Simulation summary

Si-I, H–N defect pair (H<sub>i</sub>–N<sub>i</sub>), charge 0, C1 symmetry, local vibrational mode: the 2nd highest of 4, a bend or wag of H across its bond to N; PBEsol at r2SCAN's lattice (remark: the structure may be metastable in r2SCAN); harmonic mode frequency ω (64-site supercell, Brillouin zone sampled at one point) 1170 cm⁻¹
amorphous InGaZnO4 (cooled at 3 K/ps), O atom (bonded to 2 In and 2 Zn at 1.96 to 2.41 Å), defect-free, quenched sample 2; LAK on r2SCAN geometries (remark: such values missed their lab check; a learned potential made the glass); oxygen-17 quadrupolar coupling C_Q 2.45 MHz
a free-standing (001) film of 6 cation layers cut from polar orthorhombic (Pca21) HfO2, polar axis c, with 4 H2O taken up on each face and 1 × (H⁺ taken off on the positive face and H⁺ added on the negative face) per 26 Å² cell; r2SCAN+rVV10 (remark: not checked against measurements); bulk-normalized polar displacement at the slab center (component along the bulk polarization) 108 %; absolute in-plane polar displacement of the cations with respect to the anions at mid-film 0.005 Å; cation off-centering with respect to the anion sublattice in the middle of the film, toward the positive face 0.312 Å
beta-Si<sub>3</sub>N<sub>4</sub>, Zr atom occupying a Si lattice site (ZrSi), neutral defects, 1 × 10²⁰ cm⁻³, directionally averaged; r2SCAN + T-matrix and Boltzmann transport (remark: this method missed its lab check; may not be converged in the phonon mesh; this method makes the pure crystal's conductivity far too high); LTC at 300 K with a 20 nm boundary MFP 16.7 W/(m K); LTC at 300 K with a 100 nm boundary MFP 28.8 W/(m K); LTC at 300 K with a 1000 nm boundary MFP 43.0 W/(m K)
alpha-quartz SiO2 (P3221), F on O's site next to Ge on Si's site, charge 0, spin 1/2, about C1 symmetry, nucleus: Si with 4 O at 1.60 to 1.61 Å, 3.17 Å from the atom with the most spin; HSE06 (remark: the isotropic part lacks core polarization); A<sub>iso</sub>(²⁹Si) -6.45 MHz; A<sub>dip</sub>(²⁹Si) (A∥ = A<sub>iso</sub> + 2A_dip) -1.32 MHz
Ru(0001) with 6.0 Cl per nm² on its terrace, etch step *RuCl2 + *Cl → RuCl3(g) (the Ru is an adatom, and takes Cl from the terrace), 1.01 nm² cell; r2SCAN+rVV10 (remark: the open-shell product is less sure); ZPE correction to the reaction energy toward the non-interacting products -0.04 eV
HCOO adlayer on the Mo(110) surface, 1.12 nm² surface supercell; RPBE//rev-vdW-DF2; adsorbate formation energy, averaged over all adsorbates at 11.6/nm², with respect to H<sub>2</sub>O(g), CH<sub>4</sub>(g) and H<sub>2</sub>(g) 2.37 eV
Ni adatom on Ni/Si-terminated fluorite NiSi2(110), bulk-terminated surface; r2SCAN + transition-state theory with r2SCAN vibrations (remark: this method missed its lab check on pure metals' adatoms; this ideal face wouldn't be stable in equilibrium); decimal logarithm of the defect diffusivity in cm²/s for surface migration along [-110] at 300 °C -13.9
stepped 4H-SiC(000-1) surface with bilayer steps, H-terminated except at the reaction site, reaction C3H8(g) → CH(CH3)2* + H* (dissociative adsorption; CH(CH3)2 goes to the Si atom and H to the C atom) at an atom of a step's edge and the lower terrace's nearest (bare Si and bare C), surface cell area 2.62 nm²; HSE06-D3(BJ)//r2SCAN+rVV10 (remark: not checked against measurements); E<sub>ads</sub> before reaction (negative = bound) -0.43 eV; reaction energy from separated reactants to product -2.85 eV
Al<sub>3</sub>Li (No. 221), off-stoichiometric, +0.2 at.% Li; RPBE + dilute-defect thermodynamics (remark: the same calculation in r2SCAN missed its lab check on diffusion in compounds); apparent activation energy for diffusion by the Al vacancy mechanism at 300 °C, including vacancy formation and migration 1.48 eV; Q<sub>eff</sub> (300 °C, Al antisite-vacancy pair, formation + migration) 2.02 eV; Q<sub>eff</sub> (300 °C, Li antisite-vacancy pair, formation + migration) 1.65 eV; effective activation energy for divacancy-mediated diffusion at 300 °C (formation + migration) 1.89 eV; apparent activation energy for interstitial-mediated diffusion at 300 °C, Al interstitial, formation plus migration 2.27 eV; apparent activation energy for interstitial-mediated diffusion at 300 °C, Li interstitial, formation plus migration 2.15 eV
[Cu(C<sub>3</sub>H<sub>4</sub>N<sub>2</sub>)<sub>2</sub>(H<sub>2</sub>O)<sub>4</sub>]²⁺ in aqueous solution, octahedral, doublet, ligand bound by 2 ring N, protonated at ring N ×2; ligand, in any protonation state: imidazole; ωB97M-V/SMD//B3LYP-D4 with no outer waters; energy of the highest occupied molecular orbital -9.327 eV; LUMO energy (may be a diffuse state) -0.547 eV; Gibbs energy of solvation in a continuum solvent -749.3 kJ mol⁻¹; dipole moment (origin at the center of mass) 3.56 D
O at an interstitial site in amorphous In-Ga oxide (In:Ga = 3:1 at. ratio), site whose relaxed q = 0 state is a peroxy group, bonds in Å: first O to Ga 1.96 and In 2.20, second O to Ga 1.88 and In 2.56; r²SCAN (remark: a learned potential made the glass; not checked against measurements, and a related check on crystals missed; a single hole may be bound too weakly; one site in one model); (0/-) defect level below the bottom of the conduction band 0.38 eV; (-/2-) defect level below the bottom of the conduction band 0.71 eV; (0/-) defect level above the top of the valence band 0.89 eV; (-/2-) defect level above the top of the valence band 0.55 eV
TaN (No. 187), Ru interstitial (Ru<sub>i</sub>); optB86b-vdW on r2SCAN geometries (remark: not checked against measurements); heat of solution of Ru from bulk ruthenium 11.25 eV
Mg_i in amorphous Ta<sub>2</sub>O<sub>5</sub>, Fermi energy at midgap; r²SCAN (remark: not checked against measurements; a learned potential made the glass); q of the most stable charge state 2 e
MoS<sub>2</sub> monolayer with Cl on 8.6 S sites per nm², removal of one surface atom as MoCl5(g), surface unit cell of 1.40 nm²; rev-vdW-DF2//r2SCAN+rVV10 (remark: not checked against measurements; a rebuilt layer, which a real surface needn't reach; an upper bound); ΔE<sub>removal</sub> at the most favorable site found, with any ligands drawn from the surface 8.51 eV
hydroxylated α-Al<sub>2</sub>O<sub>3</sub> (0001) facet with bridge-bonded OH at a surface concentration of 15.3/nm², C atom (in C6H6N; bonded to N and 2 C) of the adsorbed product of the step OH* + aniline → NHPh* + H2O, coverage 0.73 × 10¹⁴ cm⁻²; PBEsol ΔSCF on r2SCAN+rVV10 geometries (remark: not checked against measurements; the product may have lower forms); C 1s XPS chemical shift with respect to aniline in the gas phase (C bonded to N and 2 C) -1.76 eV
amorphous InZnO_x (In/Zn = 1/2), Zn atom (bonded to 4 O; 2.18 Å from the defect) at an O vacancy (charge +2; the missing O was bonded to 3 In and 2 Zn; nearest metals Zn at 2.2 Å, In at 2.4 Å, In at 2.4 Å, Zn at 2.4 Å and In at 2.6 Å); r²SCAN (remark: such values missed their lab check; a learned potential made the glass); ⁶⁷Zn NQCC (C_Q) -12.5 MHz; EFG asymmetry parameter η 0.89
bare (111) face of platinum, MoOF4 adsorbed, 1.07 nm² surface unit cell; r2SCAN+rVV10 (remark: its electronic state is in doubt); molecular ΔE<sub>ads</sub> (negative for binding) -0.67 eV
a-C:H network whose H atomic fraction is 36% (represented by C<sub>96</sub>H<sub>54</sub>), one He atom, lowest-energy site in one cell, centered 2.92 Å from the nearest atom of the pristine glass, shortest contact He–H 2.92 Å; PBE0-D3(BJ) on r2SCAN+rVV10 geometries (remark: not checked against measurements; the glass is a bond-switching model); gas insertion energy E<sub>ins</sub> (w.r.t. the free gas, negative for binding) -0.05 eV
Hf<sub>0.5</sub>Zr<sub>0.5</sub>O<sub>2</sub> in the orthorhombic Pbcn structure with 6.25% Ga and 6.25% Ta substitution on the cation sublattice, fully relaxed, single Hf<sub>14</sub>Zr<sub>14</sub>Ga<sub>2</sub>Ta<sub>2</sub>O<sub>64</sub> SQS; GGA-PBEsol (remark: not checked against measurements); ΔE relative to the polar Pca2_1 phase 54.0 meV per formula unit
NO(ads) on β-Mo<sub>2</sub>N(001) (Mo/N-term.); detailed balance with unit sticking on rev-vdW-DF2 (remark: this method missed its lab check on binding energies); log10 of the desorption rate constant in s⁻¹ at 200 °C -22.3; log10 of the desorption rate constant in s⁻¹ at 300 °C -15.4; log10 of the desorption rate constant in s⁻¹ at 400 °C -10.6
Si–Fe pair (neutral atoms, isolated), lowest-lying state found, central collision (b = 0), energy in the centre-of-mass frame; scalar-relativistic MP2 (remark: not checked against measurements; far from CCSD(T), as second order isn't enough); internuclear separation at closest approach for E = 1 eV 1.530 Å; internuclear separation at closest approach for E = 3 eV 1.443 Å; internuclear separation at closest approach for E = 10 eV 1.305 Å; internuclear separation at closest approach for E = 30 eV 1.105 Å
adsorbate-free Ir (111) facet, surface Ir atom (bonded to 9 Ir, and to S of the adsorbate; 0.3 Å above the adsorbate-free surface's top heavy atom) beside reacted SF6 (split into F3S (on Ir) and 3 × F (on Ir)), coverage 0.98 × 10¹⁴ cm⁻²; r2SCAN+rVV10 (remark: other products may be lower); minimum Ir–Ir bond length 2.75 Å; maximum Ir–Ir bond length 2.86 Å; surface–adsorbate Ir–S bond length 2.05 Å
bare TiN(100), reaction [C4H7O]* + Ru(EtCp)(dmpd) → dmpd* + [C4H7O]Ru(EtCp)* (Ru(EtCp)(dmpd) = (2,4-dimethylpentadienyl)(ethylcyclopentadienyl)ruthenium) at a full inhibitor layer of butanal (bound by butanal → C4H7O* + ½ H2; 5.6 per nm²), less one molecule per cell,, 1.78 nm² cell, gas at 10 Pa; transition-state theory on rev-vdW-DF2//r2SCAN+rVV10 (remark: not checked against measurements; a structure isn't fully relaxed; from a constrained structure, not a true saddle; the final products' energy is unknown; with estimated vibrations); log10 of the net turnover frequency in s⁻¹ at 150 °C, neglecting competing reactions -55.5; log10 of the net turnover frequency in s⁻¹ at 250 °C, neglecting competing reactions -45.2; log10 of the net turnover frequency in s⁻¹ at 350 °C, neglecting competing reactions -38.1